When a-Si0.89B0.11O1.667N0.185 is calculated with r²SCAN+rVV10 (remark: a learned potential made the glass; the cells have voids), the vibrational specific heat (harmonic, T = 100 K) is 0.251 kJ/(kg K), the vibrational specific heat (harmonic, T = 150 K) is 0.402 kJ/(kg K), the vibrational specific heat (harmonic, T = 200 K) is 0.532 kJ/(kg K), the vibrational specific heat (harmonic, T = 250 K) is 0.643 kJ/(kg K), the vibrational specific heat (harmonic, T = 300 K) is 0.738 kJ/(kg K) and the vibrational specific heat (harmonic, T = 400 K) is 0.885 kJ/(kg K).